Calculated properties

HISS + transition-state theory with r²SCAN prefactors predicts that oxygen vacancy, low-density amorphous InGaZnO4, 4.75 g/cc (N = 168 atoms, sample 2) (remark: a learned potential made the glass; not checked against measurements) has a log10 of the defect's diffusivity in cm²/s (charge +2, at 100 °C) of -28.3, a log10 of the defect's diffusivity in cm²/s (charge +2, at 200 °C) of -22.3, a log10 of the defect's diffusivity in cm²/s (charge +2, at 300 °C) of -18.4 and a log10 of the defect's diffusivity in cm²/s (charge +2, at 400 °C) of -15.7.
r2SCAN meta-GGA predicts that a vacancy on the oxygen sublattice next to a vacancy on the oxygen sublattice in HfSiO4 [I41/amd, #141] (charge state 0) (remark: the vacancy's electrons may be shared out unevenly) has a Bader charge of O (mean over 4 atoms 3.8 Å from the defect's centre) of -1.49 e, a Bader charge of O (mean over 2 atoms 4.0 Å from the defect's centre) of -1.48 e and a Bader charge of Si (mean over 2 atoms 4.7 Å from the defect's centre) of 3.18 e.
r²SCAN + dilute-defect thermodynamics predicts that a tungsten-on-aluminum antisite defect in Al5W [P6322, #182] (crystallographic position 6g, occupied by Al in the ideal crystal) (remark: not checked against measurements) has an effective formation energy at low temperature (stoichiometric crystal) of 2.09 eV.
HSE06 on r²SCAN geometries gives an O atom (neighbours Zn at 1.90 Å (which has 3 O), In at 2.21 Å (4 O), In at 2.27 Å (4 O), In at 2.37 Å (6 O); 2.87 Å from the defect) at an O vacancy (charge +1; the missing O was bonded to 1 In and 3 Zn; nearest metals In at 2.2 Å, Zn at 2.2 Å, Zn at 2.3 Å, Zn at 2.5 Å and Zn at 3.7 Å) in amorphous In-Ga-Zn-O (In:Ga:Zn = 2:1:2) (remark: a learned potential made the glass; it may ionize in a larger cell; this form is never the stable one in HSE06) a net s spin on the atom (in its PAW sphere) of 0.012 electrons and a net p spin on the atom (in its PAW sphere) of 0.055 electrons.
DFT (PBEsol) gives the band of the Ge-Si stretch of SiH bonded to two Cl and Ge (mixed with the skeletal bend at SiH bonded to two Cl and Ge; one mode per cell) at the reacting site after the step SiH2Cl2(g) → SiHCl2* + H* (at two bonded surface atoms (bare Ge and bare Ge)) on Si(110) slab with H atoms on the remaining surface sites (1.3 nm² surface cell) (remark: the product may have lower forms) a mean length of the stretching bonds of 2.400 Å.
CCSD(T)//ωB97X-D3(BJ) predicts that gaseous Si(NMe2) (name: (dimethylamido)silicon) (remark: not checked against measurements; a ground state's spin is unsure) has an adiabatic electron affinity of 0.14 eV and an anion vertical detachment energy of 0.32 eV.
LAK + Boltzmann transport with a constant mean free path predicts that LiZrSe2 [P-3m1, #164] (structure optimized with r2SCAN) (remark: the same calculation in r2SCAN missed its lab check; the lattice has imaginary phonons at 295 K in one or more functionals; so anisotropic that a polycrystal's value can lie far from the mean) has an apparent carrier density from the size of the mean Hall coefficient at 295 K of 2.26 ×10²² cm⁻³ and a Hall mobility at 295 K per nm of mean free path of 1.55 cm²/(V s).
transition-state theory on rev-vdW-DF2//r²SCAN+rVV10 predicts that the reaction [C5H14NSi]* + MoO2Cl2 → Cl* + [C5H14NSi]MoO2Cl* at a full inhibitor layer of (dimethylamino)trimethylsilane (bound by SiMe3(NMe2) → SiC5H14N* + ½ H2; 1.8 per nm²) on clean (111) surface of platinum (supercell area 1.67 nm², p_gas = 10 Pa) (remark: not checked against measurements; from a constrained structure, not a true saddle; the top may be a constrained point on the way into the layer; with estimated vibrations) has a log10 of the rate constant of the reaction from the adsorbed state in s⁻¹ (400 °C) of 9.1.
ωB97X-D3(BJ) predicts that gaseous MoCpH2⁻ (quintet, anion of: (cyclopentadienyl)dihydridomolybdenum) has a zero-point energy of 2.508 eV.
r2SCAN meta-GGA gives a Ga atom (neighbours O at 1.83, 1.85 and 1.90 Å; H at 1.57 Å; nearest metal Zn at 3.05 Å; 1.57 Å from the defect) at an O vacancy holding two H (charge +2; as one H on metal and a hydroxyl; the missing O was bonded to 1 In, 1 Ga and 1 Zn; nearest metals Ga at 2.1 Å, Zn at 2.5 Å, In at 2.7 Å, Zn at 3.3 Å and Ga at 3.5 Å) in amorphous In-Ga-Zn oxide (In:Ga:Zn = 1:3:6) (remark: not checked against measurements; a learned potential made the glass; without the cell's charged background, about 0.2 eV higher per unit of positive charge; with the core hole its sign may differ) an initial-state Ga 1s binding-energy shift (relative to its element's mean in the defect-free film) of 0.22 eV and an initial-state Ga 1s binding-energy shift (relative to the same atom without the defect) of -0.06 eV.
harmonic transition-state theory on RPBE//rev-vdW-DF2 gives scission of surface-bound CCCCC into surface-bound CCCC and a carbon adatom on the Si termination of TaSi2(10-12) (remark: the surface itself rearranges) a log10 of the forward rate constant in s⁻¹ (200 °C) of -1.8, a log10 of the forward rate constant in s⁻¹ (300 °C) of 0.8, a log10 of the forward rate constant in s⁻¹ (400 °C) of 2.6 and a log10 of the backward rate constant in s⁻¹ (300 °C, per site at unit coverages) of -1.5.
rev-vdW-DF2//r²SCAN+rVV10 predicts that the reaction O-[C6H11]* + MoCl5 → O-MoCl4* + [C6H11]Cl at a full inhibitor layer of 3-hexyne (bound by hexyne + H* → C6H11*; 2.7 per nm²), less one molecule per cell, on a-MoO3 surface (4.1 OH nm⁻²) representing the native oxide of molybdenum (surface cell area 1.46 nm²) (remark: not checked against measurements; from a constrained structure, not a true saddle; one patch of a glass that a learned potential made) has a transition-state energy (relative to the separated reactants) of 1.28 eV and an activation barrier (from the adsorbed state) of 2.01 eV.
r2SCAN meta-GGA gives selenium on the oxygen site in bixbyite In2O3 [Ia-3, #206] (charge state +2) a Bader charge of O (one atom 1.8 Å from the defect's centre) of -1.11 e, a Bader charge of In (one atom 2.4 Å from the defect's centre) of 1.75 e, a Bader charge of In (mean over 2 atoms 2.7 Å from the defect's centre) of 1.85 e, a Bader charge of O (mean over 2 atoms 3.0 Å from the defect's centre) of -1.27 e, a Bader charge of O (one atom 3.1 Å from the defect's centre) of -1.28 e and a Bader charge of In (one atom 3.2 Å from the defect's centre) of 1.87 e.
r²SCAN+rVV10 gives the reaction 1/2 F2(g) → F(surface) on monolayer MoS2, after adsorbing 1.4 F per nm² (1.40 nm² cell) (remark: not checked against measurements) a mean reaction energy (from zero up to this coverage) of -0.94 eV.
ωB97M-V//ωB97X-D3(BJ) gives the gas-phase dissociative electron attachment e⁻ + SiF2(NEtMe) → SiF(NEtMe)⁻ + F (remark: not checked against measurements) a thermochemical threshold energy at 0 K of 4.69 eV.
HSE06 on r²SCAN geometries predicts that a Ga atom (bonded to 4 O; 3.21 Å from the defect) at an O vacancy (charge +2; the missing O was bonded to 1 Ga and 3 Zn; nearest metals Ga at 2.1 Å, Zn at 2.2 Å, Zn at 2.2 Å, Zn at 2.2 Å and Ga at 3.0 Å) in amorphous ternary oxide containing gallium and zinc in a mole ratio of 1 to 1 (remark: such values missed their lab check; a learned potential made the glass; includes a lasting rearrangement of the glass; the sign means little, as η is near 1) has a quadrupole coupling C_Q of ⁷¹Ga of -17.9 MHz.
DFT (PBEsol) predicts that Sn_i migration in beta-SiC (path: the lowest for long-range travel, charge +4) (remark: not checked against measurements) has a migration barrier of 4.44 eV.
PBEsol on HSE06 geometries predicts that a vacancy on the hafnium sublattice in polar orthorhombic HfO2 [Pca21, #29] (charge -1, spin 1/2, about C1 symmetry, nucleus: Hf with 7 O at 1.98 to 2.27 Å, 4.59 Å from the atom with the most spin) (remark: the state is in doubt; the electron may be partly the host's own) has a net spin on the atom (in its Voronoi cell) of 0.001 electrons.
r²SCAN+rVV10 predicts that polar orthorhombic (space group No. 29) ZrO2 co-substituted with Y (6.25% of cation sites) and Gd (6.25% of cation sites) plus compensating O-site vacancies (3.12% of O sites) (zero external stress, random alloy modelled by one Zr28Y2Gd2O62 SQS) (remark: a more distorted form of the stress-free polar phase is lower) has a mean static permittivity (at fixed strain) of 26.3, a static permittivity along the long axis a (at fixed strain) of 20.7, a static permittivity along b (at fixed strain) of 25.7 and a static permittivity along the polar axis c (at fixed strain) of 32.6.
r²SCAN+rVV10 gives the reaction Hf(NEtMe)4 → C12H31HfN4* + H* (by C-H scission, on the surface's metal atoms; Hf(NEtMe)4 = tetrakis(ethylmethylamido)hafnium) on clean (100)-oriented TiN surface (surface cell area 1.16 nm²) (remark: this method missed its lab check on barriers; crowded by its periodic images) an activation barrier (from the adsorbed state) of 1.18 eV and a transition-state energy (relative to the separated reactants) of -1.71 eV.
optB88-vdW//rev-vdW-DF2 gives the splitting of surface-bound MoO(NH2)Cl into surface-bound MoO(NH)Cl and one hydrogen adatom on the (001) face of beta-Mo2N terminated by molybdenum and nitrogen (remark: the same calculation in rev-vdW-DF2 missed its lab check) an activation barrier from the adsorbed reactant of 1.40 eV.
r²SCAN+rVV10 on rescaled PBEsol geometries gives the step along [1-10] on the (110) surface of W [Im-3m] (unreconstructed, one layer high, from the vicinal (3 3 -2) surface with terraces 4.7 Å wide) (remark: this method missed its lab check) a step formation energy per period of 1082 meV and a step formation energy per length of 241.6 meV/Å.
LAK on r²SCAN geometries gives a Zn atom (bonded to 4 O; 3.97 Å from the defect) at an O vacancy (charge 0; the missing O was bonded to 2 Ga and 1 Zn; nearest metals Ga at 1.5 Å, Ga at 1.6 Å, Zn at 2.0 Å, Zn at 2.7 Å and Zn at 3.6 Å) in amorphous ternary oxide containing gallium and zinc in a mole ratio of 1 to 2 (remark: such values missed their lab check; a learned potential made the glass) a quadrupole coupling C_Q of ⁶⁷Zn of 23.6 MHz.
r2SCAN meta-GGA predicts that LiNbO3 [R3c] (LiNbO3-type structure, in shear on (0001) along [-1100], other stresses relaxed) (remark: this method missed its lab check) has an ideal shear strength (first peak of the true stress) of 10.9 GPa and a ratio of the ideal strength to the shear modulus of 0.185.